DFT results

ZrAuCu(100) slab (space group I4mm, No. 107), film 3.4 angstroms in thickness by r²SCAN+SOC (remark: doubtful: it includes the strain energy of another functional's geometry) -> E$_{surf}$ 1.79 J/m^2
CoAuCuSn$_{3}$ (space group P-3m1, No. 164) by DFT (r2SCAN) -> cell volume per atom 19.1 A^3/atom
TaNbMnRu3 (space group I4/mmm) by DFT (r2SCAN) -> formation energy -0.38 eV per atom
PdAuBi6 (space group R-3) by PET-OMAD-S (machine-learned potential) -> modulus of rigidity (Hill average) 9.97 GPa, Young's modulus E in the Hill approximation 28.34 GPa, elastic stiffness c11 82.72 GPa, elastic stiffness c12 60.43 GPa, elastic stiffness c13 54.03 GPa, elastic stiffness c33 57.51 GPa
CdSn$_{8}$ (space group I4/mmm, No. 139) by DFT (PBEsol) -> D(E) averaged from about 0.4 eV below to about 0.4 eV above E$_{F}$ 0.514 states/eV per atom
BaAu2Si (space group I41/amd) by MS-B86bl (remark: doubtful: it includes the strain energy of another functional's geometry) -> formation energy -0.54 eV per atom
PtBi$_{2}$Se(11-20) slab (space group R-3m, No. 166), film 4.0 angstroms in thickness by TM -> computed band gap 0.00 eV
Nb$_{2}$PtSi$_{2}$ (space group C2/m, No. 12) by hybrid DFT (HSE06) (remark: doubtful: the average over energy may be far from the value at the Fermi level itself, and can even change the other way) -> D(E) averaged from about 0.4 eV below to about 0.4 eV above E$_{F}$ 0.266 states/eV per atom
V$_{2}$Pt$_{3}$Pd(010) slab (space group Cmmm, No. 65), film 11.4 angstroms in thickness by MACE-MPA-0 (machine-learned potential) -> E$_{surf}$ 2.37 J/m^2
NaCrSe$_{2}$(11-20) slab (space group R3m, No. 160), film 3.7 angstroms in thickness by SevenNet-0 (machine-learned potential) -> E$_{surf}$ 0.31 J/m^2
MgScPt (space group Pnma, No. 62) by hybrid DFT (HSE06) (remark: doubtful: it includes the strain energy of another functional's geometry) -> formation energy -1.00 eV per atom
Zr$_{4}$CN$_{3}$ (space group P-1, No. 2), B-for-C substitution, sublattice concentration 1/4 by DFT (PBEsol) -> substitution energy 0.92 eV